Simulation summary

At the r2SCAN level, Y2SSeH2 (#164) shows a formation energy of -1.7 eV atom⁻¹.

According to r2SCAN, MnFe2Co9 (#123) has a formation energy of 0.0 eV atom⁻¹.

According to OFR2, Co3In2O8 (#12) (remark: doubtful: it includes the strain energy of another functional's geometry) has a formation energy of -1.4 eV atom⁻¹.

According to HSE06, GaNbO4 (I41md) has a formation energy of -2.4 eV atom⁻¹.

At the HSE06 level, PtAu3 (#139) (remark: doubtful: it includes the strain energy of another functional's geometry) shows a formation energy of 0.0 eV atom⁻¹.

According to LDA, Fe2IrRh6 (#12) (remark: doubtful: it includes the strain energy of another functional's geometry) has a formation energy of 0.0 eV atom⁻¹.

At the PET-OMAD-S (machine-learned potential) level, Mg3CdZnS3Se2 (#8) shows a formation energy of -1.1 eV atom⁻¹.

At the r2SCAN level, Ta2WO6 (#136) shows a formation energy of -2.5 eV atom⁻¹.

At the BLYP level, TiCu2F8 (#164) (remark: doubtful) shows a formation energy of -2.3 eV atom⁻¹.

At the PBEsol level, In2Ga2P3As (P3m1) shows a formation energy of -0.2 eV atom⁻¹.

At the r2SCAN level, Mg2Ge2PSb3 (#5) shows a formation energy of -0.2 eV atom⁻¹.

At the r2SCAN+D3(BJ) level, a sheet of TaNbAgS4 (P3m1) (1 layer) shows a formation energy of -1.1 eV atom⁻¹.

At the HSE06 level, SrPtIn (#198) (remark: doubtful: it includes the strain energy of another functional's geometry) shows a formation energy of -0.8 eV atom⁻¹.

At the PET-MAD-S 1.6+D3(BJ) (machine-learned potential) level, Fr3KBr4 (#65) (remark: doubtful: it relaxed to a cell whose proportions differ from the given one's by over 8%) shows a formation energy of -2.0 eV atom⁻¹.

According to LDA, a 2D form of Sb4S2SeTe3 (#8) (1 layer) (remark: doubtful: it includes the strain energy of another functional's geometry) has a formation energy of -0.1 eV atom⁻¹.

At the PBEsol level, Mn2Fe4MgZnN2 (#139) shows a formation energy of -0.2 eV atom⁻¹.